## Bi3Cu2Ge2P (C2)
PET-MAD-S 1.6 (machine-learned potential) results
heat of formation: 0.17 eV per atom

## ZrSn2PtSe8 (P2/m)
optB88-vdW results
remark: doubtful: it includes the strain energy of another functional's geometry
heat of formation: -0.56 eV per atom

## FInPbTe (P4/nmm)
DFT-PBEsol results
heat of formation: -0.89 eV per atom

## CaFePdSi2 (I-4m2)
OFR2 results
remark: doubtful: it includes the strain energy of another functional's geometry
heat of formation: -0.59 eV per atom

## CdZn3Te4 (I-42m)
hybrid DFT (HSE06) results
heat of formation: -0.60 eV per atom

## AgPt2Sc (P4/mmm)
WC results
heat of formation: -0.85 eV per atom

## AgH3K (I4/mmm)
vdW-DF2 results
heat of formation: -0.13 eV per atom

## Co2Cu2Ti (R-3m)
DFT-PBEsol results
heat of formation: 0.08 eV per atom

## BaCuF2O2Sr (Cmcm)
DFT-PBEsol results
heat of formation: -2.62 eV per atom

## NaYIn2Br6 (R3)
PET-OMat-S (machine-learned potential) results
heat of formation: -1.49 eV per atom

## AgTe2Ti (Cm)
rMS-RPBEl results
remark: doubtful: it includes the strain energy of another functional's geometry
heat of formation: -0.42 eV per atom

## Al2Au2Cd2Sr (R-3m)
DFT-PBEsol results
heat of formation: -0.39 eV per atom

## C3Lu2N6 (C2/m)
PET-MAD-S 1.6 (machine-learned potential) results
heat of formation: -0.94 eV per atom

## Al5Cr2TaTi (Cm)
DFT-PBEsol results
heat of formation: -0.14 eV per atom

## InGa3Al3Sb7 (R3m)
DFT-PBEsol results
heat of formation: -0.10 eV per atom

## CuGaU (P63/mmc)
hybrid DFT (HSE06) results
heat of formation: -0.28 eV per atom

## Ge2Nb3SiZr3 (P-62m)
DFT-PBEsol results
heat of formation: -0.52 eV per atom

## BeSiN2 (P3m1)
DFT (r2SCAN) results
heat of formation: -1.26 eV per atom

## ZrTa2CrC4 (R3m)
DFT (r2SCAN) results
heat of formation: -0.61 eV per atom

## Ag4NiPtSe4 (Cm)
DFT-PBEsol results
heat of formation: -0.11 eV per atom

## GeMg2Pb3Se8Sn2 (C2/m)
DFT-PBEsol results
heat of formation: -0.60 eV per atom

## Co2Hf3Si4 (C2/m)
PET-OMat-S (machine-learned potential) results
heat of formation: -0.76 eV per atom

## HfTi4W5 (P4/mmm)
r2SCAN+D3(BJ)+SOC results
heat of formation: 0.15 eV per atom

## Pt4S3Se7Sn (P3m1)
r2SCAN+D3(BJ) results
heat of formation: -0.44 eV per atom